Crystal; Symmetry; Case; Method; Remark; Result
trigonal ordered GaAs0.875P0.125; #156; under biaxial strain of -0.8% in the (0001) plane; GFN1-xTB (tight binding); without LO-TO splitting; top zone-centre optical mode 319 cm-1
rock-salt TiN; Fm-3m; +1% biaxial strain in the (001) plane; MEAM (force field); -; lowest optical phonon frequency at Γ (imaginary shown as negative) 446.5 cm-1
orthorhombic PbZrO3 (lead zirconate); #38; under biaxial strain of +0.8% in the (001) plane; PBEsol; -; average electron effective mass 0.34 m0
rhombohedral CuAlTi2O6; #146; -3% [1-100] uniaxial strain, lateral dimensions fixed; PBE; -; "mean nearest-neighbour distance 1.890 angstrom; d_min(Al–first shell) 1.885 angstrom; maximum distance from Al to its first-shell neighbors 1.977 angstrom"